First-principles data

α-cristobalite SiO2(101) surface with 4.9 single silanol groups per nm², band of the scissor of OH2 bonded to La (one mode per cell) at the reacting site before the step La-O-H* + HfCl4 → La-O-HfCl3* + HCl (earlier: LaCp3 binds at O-H and loses Cp as CpH, then H2O replaces the grafted group's Cp with OH, releasing CpH (twice)), 1.6 nm² cell
functional: GGA-PBEsol
remark: not checked against measurements; other bonds also changed, which the equation doesn't show; rough, from few k-points
absolute IR intensity A per cell (E ∥ surface, both directions summed): 65 km/mol